Relaxed structures from a DFT study of the reaction SiH3* → SiH2* + H* (decomposition of an adsorbed fragment; the group's H moves to a surface Si atom that is two bonds from its site) at the two atoms of one dimer (Si-SiH3 and Si-H) on otherwise clean Si(001)-2×1, strained by +3.0% in its plane

They can include metastable forms and reference structures, such as a clean host or a free molecule. Learned potentials proposed many of the starting structures, and made any amorphous part.

A slab (H36Si113), relaxed in r2SCAN+rVV10 with the first 64 atoms held:
149
Lattice="15.836 0 0 0 15.836 0 0 0 25" pbc="T T F"
H 1.98 0.826 6
H 5.939 0.826 6
H 9.898 0.826 6
H 13.857 0.826 6
H 1.98 3.134 6
H 5.939 3.134 6
H 9.898 3.134 6
H 13.857 3.134 6
H 1.98 4.785 6
H 5.939 4.785 6
H 9.898 4.785 6
H 13.857 4.785 6
H 1.98 7.093 6
H 5.939 7.093 6
H 9.898 7.093 6
H 13.857 7.093 6
H 1.98 8.743 6
H 5.939 8.743 6
H 9.898 8.743 6
H 13.857 8.743 6
H 1.98 11.052 6
H 5.939 11.052 6
H 9.898 11.052 6
H 13.857 11.052 6
H 1.98 12.703 6
H 5.939 12.703 6
H 9.898 12.703 6
H 13.857 12.703 6
H 1.98 15.011 6
H 5.939 15.011 6
H 9.898 15.011 6
H 13.857 15.011 6
Si 1.98 1.98 6.942
Si 5.939 1.98 6.942
Si 9.898 1.98 6.942
Si 13.857 1.98 6.942
Si 1.98 5.939 6.942
Si 5.939 5.939 6.942
Si 9.898 5.939 6.942
Si 13.857 5.939 6.942
Si 1.98 9.898 6.942
Si 5.939 9.898 6.942
Si 9.898 9.898 6.942
Si 13.857 9.898 6.942
Si 1.98 13.857 6.942
Si 5.939 13.857 6.942
Si 9.898 13.857 6.942
Si 13.857 13.857 6.942
Si 0 1.98 8.273
Si 3.959 1.98 8.273
Si 7.918 1.98 8.273
Si 11.877 1.98 8.273
Si 0 5.939 8.273
Si 3.959 5.939 8.273
Si 7.918 5.939 8.273
Si 11.877 5.939 8.273
Si 0 9.898 8.273
Si 3.959 9.898 8.273
Si 7.918 9.898 8.273
Si 11.877 9.898 8.273
Si 0 13.857 8.273
Si 3.959 13.857 8.273
Si 7.918 13.857 8.273
Si 11.877 13.857 8.273
Si 4.018 0 9.595
Si 7.904 0 9.602
Si 11.937 0 9.598
Si 15.823 0 9.603
Si 3.974 3.959 9.603
Si 7.865 3.961 9.605
Si 11.891 3.958 9.604
Si 15.779 3.957 9.595
Si 4.015 7.918 9.594
Si 7.894 7.918 9.596
Si 11.933 7.918 9.596
Si 15.824 7.918 9.602
Si 3.974 11.877 9.603
Si 7.864 11.875 9.605
Si 11.891 11.878 9.604
Si 15.779 11.879 9.595
Si 2.015 0 10.822
Si 9.931 0 10.821
Si 1.946 3.958 10.822
Si 9.872 3.966 10.839
Si 2.013 7.918 10.823
Si 9.919 7.918 10.811
Si 1.946 11.878 10.822
Si 9.872 11.871 10.838
Si 5.962 0 11.031
Si 13.883 0 11.037
Si 5.912 3.962 11.038
Si 13.833 3.954 11.029
Si 5.955 7.919 11.03
Si 13.881 7.919 11.029
Si 5.912 11.875 11.038
Si 13.833 11.882 11.029
Si 1.979 1.979 12.106
Si 9.9 1.976 12.113
Si 1.978 5.937 12.106
Si 9.875 5.951 12.103
Si 1.979 9.898 12.107
Si 9.875 9.886 12.103
Si 1.979 13.857 12.105
Si 9.9 13.86 12.112
Si 5.93 1.977 12.418
Si 13.856 1.979 12.425
Si 5.938 5.944 12.421
Si 13.865 5.934 12.408
Si 5.939 9.893 12.421
Si 13.865 9.903 12.408
Si 5.931 13.86 12.419
Si 13.857 13.857 12.426
Si 3.827 1.878 13.628
Si 11.749 1.872 13.633
Si 0.129 2.078 13.627
Si 8.036 2.065 13.619
Si 0.13 5.834 13.624
Si 8.053 5.914 13.608
Si 3.83 6.038 13.622
Si 11.751 5.985 13.592
Si 3.831 9.799 13.623
Si 8.053 9.923 13.608
Si 11.751 9.853 13.592
Si 0.13 10.002 13.625
Si 0.13 13.757 13.626
Si 8.037 13.77 13.619
Si 3.826 13.959 13.627
Si 11.749 13.964 13.633
Si 1.01 0 14.337
Si 8.929 0 14.339
Si 10.844 3.938 14.321
Si 2.95 3.959 14.334
Si 1.001 7.918 14.33
Si 2.95 11.878 14.334
Si 10.842 11.898 14.322
Si 8.629 7.919 14.776
Si 11.041 7.919 14.795
Si 8.627 3.983 14.903
Si 8.625 11.853 14.906
Si 3.235 0 14.993
Si 11.154 0 14.995
Si 0.726 3.957 14.987
Si 3.222 7.919 14.973
Si 0.725 11.879 14.988
H 11.57 7.919 16.19
H 6.348 7.966 16.942
Si 7.834 7.925 16.976
H 8.272 6.697 17.687
H 8.338 9.118 17.703

A slab (H36Si113), relaxed in r2SCAN+rVV10 with the first 64 atoms held:
149
Lattice="15.836 0 0 0 15.836 0 0 0 25" pbc="T T F"
H 1.98 0.826 6
H 5.939 0.826 6
H 9.898 0.826 6
H 13.857 0.826 6
H 1.98 3.134 6
H 5.939 3.134 6
H 9.898 3.134 6
H 13.857 3.134 6
H 1.98 4.785 6
H 5.939 4.785 6
H 9.898 4.785 6
H 13.857 4.785 6
H 1.98 7.093 6
H 5.939 7.093 6
H 9.898 7.093 6
H 13.857 7.093 6
H 1.98 8.743 6
H 5.939 8.743 6
H 9.898 8.743 6
H 13.857 8.743 6
H 1.98 11.052 6
H 5.939 11.052 6
H 9.898 11.052 6
H 13.857 11.052 6
H 1.98 12.703 6
H 5.939 12.703 6
H 9.898 12.703 6
H 13.857 12.703 6
H 1.98 15.011 6
H 5.939 15.011 6
H 9.898 15.011 6
H 13.857 15.011 6
Si 1.98 1.98 6.942
Si 5.939 1.98 6.942
Si 9.898 1.98 6.942
Si 13.857 1.98 6.942
Si 1.98 5.939 6.942
Si 5.939 5.939 6.942
Si 9.898 5.939 6.942
Si 13.857 5.939 6.942
Si 1.98 9.898 6.942
Si 5.939 9.898 6.942
Si 9.898 9.898 6.942
Si 13.857 9.898 6.942
Si 1.98 13.857 6.942
Si 5.939 13.857 6.942
Si 9.898 13.857 6.942
Si 13.857 13.857 6.942
Si 0 1.98 8.273
Si 3.959 1.98 8.273
Si 7.918 1.98 8.273
Si 11.877 1.98 8.273
Si 0 5.939 8.273
Si 3.959 5.939 8.273
Si 7.918 5.939 8.273
Si 11.877 5.939 8.273
Si 0 9.898 8.273
Si 3.959 9.898 8.273
Si 7.918 9.898 8.273
Si 11.877 9.898 8.273
Si 0 13.857 8.273
Si 3.959 13.857 8.273
Si 7.918 13.857 8.273
Si 11.877 13.857 8.273
Si 3.986 0.002 9.612
Si 7.893 0.005 9.613
Si 11.889 0.011 9.624
Si 15.788 0.003 9.603
Si 11.929 3.944 9.581
Si 3.974 3.956 9.592
Si 7.88 3.96 9.583
Si 15.803 3.954 9.593
Si 3.991 7.926 9.586
Si 7.88 7.92 9.584
Si 11.93 7.93 9.579
Si 15.818 7.919 9.598
Si 4.001 11.87 9.606
Si 7.894 11.869 9.615
Si 11.889 11.869 9.622
Si 15.802 11.879 9.608
Si 9.909 3.94 10.775
Si 1.967 3.961 10.837
Si 1.996 7.919 10.834
Si 9.91 7.936 10.774
Si 1.989 11.877 10.836
Si 1.961 15.834 10.838
Si 9.88 0.039 10.896
Si 9.881 11.837 10.896
Si 5.946 0.008 11.037
Si 13.843 0.011 11.046
Si 13.865 3.945 11.018
Si 5.923 3.956 10.992
Si 5.93 7.937 11.001
Si 13.872 7.918 11.009
Si 5.953 11.853 11.046
Si 13.849 11.88 11.037
Si 10 5.938 11.939
Si 1.936 1.98 12.113
Si 1.999 5.941 12.123
Si 2.018 9.897 12.112
Si 1.975 13.855 12.127
Si 9.901 13.856 12.149
Si 9.88 2.042 12.173
Si 9.875 9.834 12.172
Si 5.935 5.944 12.326
Si 5.96 2.007 12.412
Si 13.857 1.991 12.441
Si 13.884 5.934 12.371
Si 13.827 9.886 12.398
Si 5.926 13.85 12.403
Si 13.84 13.861 12.426
Si 5.926 9.87 12.456
Si 8.124 5.942 13.28
Si 11.774 5.936 13.509
Si 0.134 1.987 13.644
Si 3.852 1.985 13.576
Si 11.74 2.015 13.64
Si 0.121 5.842 13.613
Si 3.88 6.045 13.621
Si 0.098 9.895 13.579
Si 3.813 9.891 13.645
Si 11.735 9.863 13.64
Si 3.844 13.748 13.631
Si 8.011 13.85 13.62
Si 0.102 13.955 13.629
Si 8.013 2.145 13.728
Si 8.008 9.733 13.727
Si 11.742 13.858 13.652
Si 8.928 0.063 14.35
Si 2.912 4.011 14.293
Si 1.07 7.878 14.294
Si 1.06 11.916 14.298
Si 2.904 15.795 14.297
Si 8.932 11.806 14.356
Si 11.146 0.026 14.788
Si 11.128 4.034 14.758
Si 8.722 4.22 14.785
Si 8.725 7.663 14.785
Si 11.131 7.839 14.756
Si 11.151 11.854 14.788
Si 0.692 0.031 14.905
Si 0.7 3.94 14.905
Si 3.282 7.941 14.923
Si 3.275 11.842 14.927
H 11.635 4.109 16.16
H 6.498 5.944 16.235
H 11.642 7.77 16.158
Si 7.99 5.942 16.307
H 8.388 5.94 17.744

A slab (H36Si113), relaxed in r2SCAN+rVV10 with the first 64 atoms held:
149
Lattice="15.836 0 0 0 15.836 0 0 0 25" pbc="T T F"
H 1.98 0.826 6
H 5.939 0.826 6
H 9.898 0.826 6
H 13.857 0.826 6
H 1.98 3.134 6
H 5.939 3.134 6
H 9.898 3.134 6
H 13.857 3.134 6
H 1.98 4.785 6
H 5.939 4.785 6
H 9.898 4.785 6
H 13.857 4.785 6
H 1.98 7.093 6
H 5.939 7.093 6
H 9.898 7.093 6
H 13.857 7.093 6
H 1.98 8.743 6
H 5.939 8.743 6
H 9.898 8.743 6
H 13.857 8.743 6
H 1.98 11.052 6
H 5.939 11.052 6
H 9.898 11.052 6
H 13.857 11.052 6
H 1.98 12.703 6
H 5.939 12.703 6
H 9.898 12.703 6
H 13.857 12.703 6
H 1.98 15.011 6
H 5.939 15.011 6
H 9.898 15.011 6
H 13.857 15.011 6
Si 1.98 1.98 6.942
Si 5.939 1.98 6.942
Si 9.898 1.98 6.942
Si 13.857 1.98 6.942
Si 1.98 5.939 6.942
Si 5.939 5.939 6.942
Si 9.898 5.939 6.942
Si 13.857 5.939 6.942
Si 1.98 9.898 6.942
Si 5.939 9.898 6.942
Si 9.898 9.898 6.942
Si 13.857 9.898 6.942
Si 1.98 13.857 6.942
Si 5.939 13.857 6.942
Si 9.898 13.857 6.942
Si 13.857 13.857 6.942
Si 0 1.98 8.273
Si 3.959 1.98 8.273
Si 7.918 1.98 8.273
Si 11.877 1.98 8.273
Si 0 5.939 8.273
Si 3.959 5.939 8.273
Si 7.918 5.939 8.273
Si 11.877 5.939 8.273
Si 0 9.898 8.273
Si 3.959 9.898 8.273
Si 7.918 9.898 8.273
Si 11.877 9.898 8.273
Si 0 13.857 8.273
Si 3.959 13.857 8.273
Si 7.918 13.857 8.273
Si 11.877 13.857 8.273
Si 3.991 0.005 9.605
Si 7.889 0.013 9.623
Si 11.897 0.012 9.621
Si 15.815 0.001 9.598
Si 11.935 3.946 9.585
Si 3.977 3.953 9.587
Si 7.867 3.956 9.583
Si 15.825 3.958 9.597
Si 3.965 7.924 9.594
Si 7.867 7.918 9.587
Si 11.927 7.931 9.581
Si 15.806 7.921 9.581
Si 3.99 11.871 9.609
Si 7.883 11.87 9.613
Si 11.893 11.865 9.626
Si 15.808 11.872 9.61
Si 9.903 3.945 10.765
Si 1.953 7.919 10.832
Si 9.906 7.947 10.775
Si 1.982 15.833 10.848
Si 9.894 0.047 10.904
Si 1.988 3.986 10.851
Si 1.983 11.846 10.852
Si 9.875 11.837 10.885
Si 5.94 0.011 11.045
Si 5.918 3.952 10.998
Si 13.882 3.961 11.012
Si 5.911 7.93 11.001
Si 13.872 7.924 10.997
Si 5.944 11.855 11.044
Si 13.855 11.857 11.041
Si 13.865 15.833 11.016
Si 9.968 5.94 11.932
Si 2.016 1.991 12.109
Si 2.007 5.955 12.126
Si 1.987 9.878 12.13
Si 2.014 13.841 12.112
Si 9.9 13.847 12.146
Si 9.86 2.074 12.196
Si 9.869 9.846 12.186
Si 5.878 5.942 12.329
Si 5.899 2.005 12.428
Si 13.878 1.981 12.388
Si 13.947 5.949 12.364
Si 5.9 9.866 12.442
Si 13.894 9.866 12.423
Si 5.895 13.852 12.403
Si 13.858 13.858 12.399
Si 8.075 5.946 13.264
Si 11.818 5.972 13.456
Si 0.125 2.008 13.602
Si 3.814 2.006 13.642
Si 3.832 5.946 13.624
Si 0.159 6.1 13.648
Si 11.777 9.809 13.611
Si 3.802 9.888 13.632
Si 0.116 13.823 13.598
Si 3.817 13.828 13.643
Si 7.994 13.861 13.59
Si 11.764 13.909 13.625
Si 11.803 1.913 13.655
Si 7.961 2.122 13.72
Si 0.144 9.727 13.658
Si 7.982 9.739 13.713
Si 8.942 0.069 14.317
Si 10.988 3.985 14.329
Si 1.067 4.05 14.294
Si 1.062 11.782 14.292
Si 1.116 15.83 14.285
Si 8.845 11.819 14.384
Si 11.084 11.851 14.543
Si 3.32 -0.001 14.835
Si 8.657 4.194 14.755
Si 8.701 7.659 14.765
Si 11.101 7.819 14.754
Si 3.161 7.912 14.807
Si 11.159 0.003 14.909
Si 3.286 3.984 14.861
Si 3.277 11.854 14.871
Si 0.728 7.91 15.096
H 11.622 7.732 16.149
H 3.795 7.909 16.162
H 6.555 5.888 16.311
Si 8.046 5.932 16.309
H 8.533 5.908 17.717

A slab (H36Si113), relaxed in r2SCAN+rVV10 with the first 64 atoms held:
149
Lattice="15.836 0 0 0 15.836 0 0 0 25" pbc="T T F"
H 1.98 0.826 6
H 5.939 0.826 6
H 9.898 0.826 6
H 13.857 0.826 6
H 1.98 3.134 6
H 5.939 3.134 6
H 9.898 3.134 6
H 13.857 3.134 6
H 1.98 4.785 6
H 5.939 4.785 6
H 9.898 4.785 6
H 13.857 4.785 6
H 1.98 7.093 6
H 5.939 7.093 6
H 9.898 7.093 6
H 13.857 7.093 6
H 1.98 8.743 6
H 5.939 8.743 6
H 9.898 8.743 6
H 13.857 8.743 6
H 1.98 11.052 6
H 5.939 11.052 6
H 9.898 11.052 6
H 13.857 11.052 6
H 1.98 12.703 6
H 5.939 12.703 6
H 9.898 12.703 6
H 13.857 12.703 6
H 1.98 15.011 6
H 5.939 15.011 6
H 9.898 15.011 6
H 13.857 15.011 6
Si 1.98 1.98 6.942
Si 5.939 1.98 6.942
Si 9.898 1.98 6.942
Si 13.857 1.98 6.942
Si 1.98 5.939 6.942
Si 5.939 5.939 6.942
Si 9.898 5.939 6.942
Si 13.857 5.939 6.942
Si 1.98 9.898 6.942
Si 5.939 9.898 6.942
Si 9.898 9.898 6.942
Si 13.857 9.898 6.942
Si 1.98 13.857 6.942
Si 5.939 13.857 6.942
Si 9.898 13.857 6.942
Si 13.857 13.857 6.942
Si 0 1.98 8.273
Si 3.959 1.98 8.273
Si 7.918 1.98 8.273
Si 11.877 1.98 8.273
Si 0 5.939 8.273
Si 3.959 5.939 8.273
Si 7.918 5.939 8.273
Si 11.877 5.939 8.273
Si 0 9.898 8.273
Si 3.959 9.898 8.273
Si 7.918 9.898 8.273
Si 11.877 9.898 8.273
Si 0 13.857 8.273
Si 3.959 13.857 8.273
Si 7.918 13.857 8.273
Si 11.877 13.857 8.273
Si 3.989 0.001 9.608
Si 7.905 0.004 9.626
Si 11.87 0.01 9.643
Si 15.791 0.003 9.598
Si 11.929 3.944 9.583
Si 3.977 3.956 9.589
Si 7.889 3.959 9.587
Si 15.804 3.953 9.592
Si 3.991 7.928 9.581
Si 7.88 7.924 9.582
Si 11.927 7.931 9.58
Si 15.826 7.918 9.59
Si 4.002 11.869 9.603
Si 7.891 11.869 9.611
Si 11.888 11.868 9.62
Si 15.806 11.879 9.605
Si 9.919 3.95 10.791
Si 1.97 3.958 10.833
Si 1.999 7.919 10.832
Si 9.911 7.955 10.783
Si 1.991 11.878 10.834
Si 1.964 15.833 10.833
Si 9.88 11.828 10.889
Si 5.946 0 11.031
Si 9.874 0.025 10.968
Si 13.848 0.008 11.032
Si 13.866 3.939 11.014
Si 5.925 3.953 10.988
Si 5.926 7.944 10.992
Si 13.882 7.917 10.99
Si 5.948 11.853 11.041
Si 13.851 11.883 11.024
Si 9.989 5.953 11.935
Si 1.939 1.977 12.108
Si 2 5.939 12.117
Si 2.02 9.898 12.11
Si 1.977 13.856 12.123
Si 9.867 2.079 12.22
Si 9.854 9.847 12.172
Si 9.885 13.805 12.174
Si 13.908 5.935 12.348
Si 5.922 5.951 12.307
Si 5.955 1.998 12.398
Si 13.88 1.983 12.429
Si 13.846 9.885 12.368
Si 5.934 13.848 12.398
Si 13.854 13.86 12.407
Si 5.934 9.87 12.451
Si 8.1 5.969 13.265
Si 11.806 5.973 13.478
Si 0.145 1.981 13.645
Si 3.854 1.98 13.572
Si 0.129 5.838 13.611
Si 3.878 6.042 13.615
Si 11.762 9.84 13.589
Si 0.102 9.895 13.574
Si 3.82 9.891 13.638
Si 3.849 13.751 13.622
Si 8.004 13.799 13.627
Si 11.768 13.89 13.63
Si 0.106 13.96 13.626
Si 11.786 1.94 13.652
Si 7.986 2.108 13.729
Si 8.018 9.783 13.716
Si 8.904 0.022 14.268
Si 2.912 4.007 14.289
Si 1.071 7.877 14.289
Si 1.057 11.918 14.295
Si 2.903 15.792 14.296
Si 11.004 3.998 14.375
Si 11.03 11.859 14.479
Si 8.669 4.214 14.747
Si 11.109 7.848 14.742
Si 8.703 7.69 14.759
Si 8.681 11.815 14.786
Si 0.691 0.029 14.917
Si 11.117 0 14.871
Si 0.7 3.937 14.909
Si 3.282 7.941 14.913
Si 3.271 11.844 14.911
H 11.629 7.794 16.141
H 8.298 11.873 16.225
H 6.547 5.925 16.281
Si 8.041 5.956 16.295
H 8.495 5.939 17.716

A slab (H36Si113), relaxed in r2SCAN+rVV10 with the first 64 atoms held:
149
Lattice="15.836 0 0 0 15.836 0 0 0 25" pbc="T T F"
H 1.98 0.826 6
H 5.939 0.826 6
H 9.898 0.826 6
H 13.857 0.826 6
H 1.98 3.134 6
H 5.939 3.134 6
H 9.898 3.134 6
H 13.857 3.134 6
H 1.98 4.785 6
H 5.939 4.785 6
H 9.898 4.785 6
H 13.857 4.785 6
H 1.98 7.093 6
H 5.939 7.093 6
H 9.898 7.093 6
H 13.857 7.093 6
H 1.98 8.743 6
H 5.939 8.743 6
H 9.898 8.743 6
H 13.857 8.743 6
H 1.98 11.052 6
H 5.939 11.052 6
H 9.898 11.052 6
H 13.857 11.052 6
H 1.98 12.703 6
H 5.939 12.703 6
H 9.898 12.703 6
H 13.857 12.703 6
H 1.98 15.011 6
H 5.939 15.011 6
H 9.898 15.011 6
H 13.857 15.011 6
Si 1.98 1.98 6.942
Si 5.939 1.98 6.942
Si 9.898 1.98 6.942
Si 13.857 1.98 6.942
Si 1.98 5.939 6.942
Si 5.939 5.939 6.942
Si 9.898 5.939 6.942
Si 13.857 5.939 6.942
Si 1.98 9.898 6.942
Si 5.939 9.898 6.942
Si 9.898 9.898 6.942
Si 13.857 9.898 6.942
Si 1.98 13.857 6.942
Si 5.939 13.857 6.942
Si 9.898 13.857 6.942
Si 13.857 13.857 6.942
Si 0 1.98 8.273
Si 3.959 1.98 8.273
Si 7.918 1.98 8.273
Si 11.877 1.98 8.273
Si 0 5.939 8.273
Si 3.959 5.939 8.273
Si 7.918 5.939 8.273
Si 11.877 5.939 8.273
Si 0 9.898 8.273
Si 3.959 9.898 8.273
Si 7.918 9.898 8.273
Si 11.877 9.898 8.273
Si 0 13.857 8.273
Si 3.959 13.857 8.273
Si 7.918 13.857 8.273
Si 11.877 13.857 8.273
Si 3.988 0.001 9.612
Si 7.891 0.002 9.616
Si 11.88 0.01 9.629
Si 15.789 0.003 9.602
Si 11.931 3.945 9.581
Si 3.979 3.955 9.592
Si 7.89 3.958 9.59
Si 15.805 3.954 9.593
Si 3.992 7.927 9.584
Si 7.884 7.924 9.591
Si 11.929 7.931 9.582
Si 15.82 7.918 9.597
Si 4.001 11.871 9.605
Si 7.884 11.87 9.608
Si 11.892 11.869 9.615
Si 15.807 11.878 9.605
Si 1.962 -0.001 10.836
Si 9.922 3.934 10.791
Si 1.97 3.96 10.835
Si 1.997 7.918 10.834
Si 9.917 7.954 10.79
Si 1.99 11.878 10.837
Si 9.872 0.025 10.911
Si 9.877 11.843 10.87
Si 5.944 0.002 11.043
Si 13.84 0.011 11.04
Si 13.867 3.947 11.017
Si 5.927 3.952 10.995
Si 5.928 7.943 10.999
Si 13.873 7.916 11.006
Si 5.947 11.858 11.046
Si 13.852 11.878 11.024
Si 9.995 5.942 11.948
Si 1.938 1.98 12.111
Si 1.997 5.94 12.122
Si 2.016 9.897 12.112
Si 9.875 13.835 12.141
Si 1.974 13.857 12.126
Si 9.866 2.035 12.203
Si 9.858 9.861 12.172
Si 5.928 5.947 12.316
Si 5.961 2.002 12.417
Si 13.873 1.991 12.437
Si 13.885 5.934 12.372
Si 13.829 9.888 12.387
Si 5.938 13.848 12.415
Si 13.849 13.856 12.408
Si 5.933 9.876 12.453
Si 8.107 5.951 13.276
Si 11.778 5.947 13.515
Si 0.142 1.986 13.646
Si 3.852 1.983 13.577
Si 11.77 2.034 13.649
Si 0.121 5.838 13.614
Si 3.879 6.041 13.618
Si 0.096 9.893 13.577
Si 3.817 9.891 13.639
Si 11.738 9.862 13.618
Si 3.846 13.753 13.627
Si 8.026 13.814 13.632
Si 11.747 13.822 13.609
Si 0.102 13.958 13.628
Si 8.011 2.104 13.737
Si 8.018 9.804 13.715
Si 2.91 4.009 14.295
Si 1.066 7.875 14.293
Si 1.05 11.915 14.299
Si 2.899 15.795 14.3
Si 8.738 0.02 14.597
Si 11.016 0.011 14.587
Si 11.081 4.04 14.701
Si 11.104 7.855 14.747
Si 11.071 11.842 14.726
Si 8.688 4.211 14.778
Si 8.695 7.7 14.761
Si 8.668 11.83 14.822
Si 0.687 0.03 14.912
Si 0.697 3.94 14.913
Si 3.279 7.941 14.912
Si 3.262 11.844 14.906
H 11.616 7.807 16.149
H 6.497 5.96 16.229
H 8.209 11.877 16.24
Si 7.989 5.968 16.288
H 8.397 5.97 17.723

A slab (H36Si113), relaxed in r2SCAN+rVV10 with the first 64 atoms held:
149
Lattice="15.836 0 0 0 15.836 0 0 0 25" pbc="T T F"
H 1.98 0.826 6
H 5.939 0.826 6
H 9.898 0.826 6
H 13.857 0.826 6
H 1.98 3.134 6
H 5.939 3.134 6
H 9.898 3.134 6
H 13.857 3.134 6
H 1.98 4.785 6
H 5.939 4.785 6
H 9.898 4.785 6
H 13.857 4.785 6
H 1.98 7.093 6
H 5.939 7.093 6
H 9.898 7.093 6
H 13.857 7.093 6
H 1.98 8.743 6
H 5.939 8.743 6
H 9.898 8.743 6
H 13.857 8.743 6
H 1.98 11.052 6
H 5.939 11.052 6
H 9.898 11.052 6
H 13.857 11.052 6
H 1.98 12.703 6
H 5.939 12.703 6
H 9.898 12.703 6
H 13.857 12.703 6
H 1.98 15.011 6
H 5.939 15.011 6
H 9.898 15.011 6
H 13.857 15.011 6
Si 1.98 1.98 6.942
Si 5.939 1.98 6.942
Si 9.898 1.98 6.942
Si 13.857 1.98 6.942
Si 1.98 5.939 6.942
Si 5.939 5.939 6.942
Si 9.898 5.939 6.942
Si 13.857 5.939 6.942
Si 1.98 9.898 6.942
Si 5.939 9.898 6.942
Si 9.898 9.898 6.942
Si 13.857 9.898 6.942
Si 1.98 13.857 6.942
Si 5.939 13.857 6.942
Si 9.898 13.857 6.942
Si 13.857 13.857 6.942
Si 0 1.98 8.273
Si 3.959 1.98 8.273
Si 7.918 1.98 8.273
Si 11.877 1.98 8.273
Si 0 5.939 8.273
Si 3.959 5.939 8.273
Si 7.918 5.939 8.273
Si 11.877 5.939 8.273
Si 0 9.898 8.273
Si 3.959 9.898 8.273
Si 7.918 9.898 8.273
Si 11.877 9.898 8.273
Si 0 13.857 8.273
Si 3.959 13.857 8.273
Si 7.918 13.857 8.273
Si 11.877 13.857 8.273
Si 4.018 0.003 9.603
Si 7.902 0.005 9.614
Si 11.905 0.01 9.625
Si 15.811 0.001 9.608
Si 11.919 3.945 9.58
Si 3.969 3.952 9.593
Si 7.869 3.957 9.591
Si 15.789 3.955 9.589
Si 4.008 7.926 9.582
Si 7.898 7.922 9.589
Si 11.949 7.93 9.582
Si 15.828 7.921 9.598
Si 3.979 11.873 9.613
Si 7.867 11.87 9.616
Si 11.872 11.868 9.621
Si 15.773 11.876 9.597
Si 2.007 -0.001 10.822
Si 9.901 3.934 10.779
Si 1.951 3.958 10.822
Si 2.015 7.922 10.82
Si 9.936 7.941 10.779
Si 1.943 11.877 10.823
Si 9.896 0.034 10.889
Si 9.855 11.84 10.886
Si 5.966 0.007 11.049
Si 5.908 3.946 11.01
Si 13.852 3.951 11.016
Si 5.945 7.937 11.001
Si 13.89 7.921 11.023
Si 13.825 11.875 11.035
Si 13.866 0.008 11.05
Si 5.922 11.864 11.06
Si 9.997 5.938 11.944
Si 1.975 1.978 12.107
Si 1.997 5.941 12.102
Si 1.974 9.898 12.107
Si 1.973 13.856 12.107
Si 9.874 13.854 12.14
Si 9.874 2.033 12.178
Si 9.851 9.842 12.176
Si 5.92 5.948 12.329
Si 5.933 1.996 12.443
Si 13.844 1.995 12.436
Si 13.89 5.931 12.384
Si 13.859 9.893 12.42
Si 5.927 13.857 12.431
Si 13.853 13.853 12.427
Si 5.941 9.872 12.455
Si 8.111 5.95 13.276
Si 11.77 5.93 13.516
Si 3.821 1.877 13.627
Si 0.125 2.084 13.626
Si 0.143 5.84 13.609
Si 3.853 6.043 13.616
Si 3.821 9.792 13.627
Si 11.752 9.81 13.632
Si 0.127 9.997 13.631
Si 0.125 13.755 13.629
Si 8.023 13.774 13.645
Si 11.742 13.928 13.631
Si 3.818 13.956 13.629
Si 11.728 2.001 13.652
Si 8.005 2.131 13.727
Si 8.026 9.825 13.737
Si 1.003 0.002 14.337
Si 2.964 3.965 14.327
Si 1.014 7.918 14.33
Si 2.945 11.874 14.339
Si 8.882 0.029 14.376
Si 10.851 11.857 14.355
Si 11.105 0.034 14.837
Si 11.115 4.028 14.762
Si 8.709 4.22 14.778
Si 8.672 7.699 14.77
Si 11.079 7.822 14.764
Si 8.638 11.833 14.885
Si 3.228 0 14.993
Si 0.741 3.967 14.972
Si 3.238 7.913 14.987
Si 0.72 11.877 14.994
H 11.621 4.104 16.165
H 6.482 5.939 16.228
H 11.604 7.785 16.16
Si 7.974 5.952 16.29
H 8.381 5.956 17.726
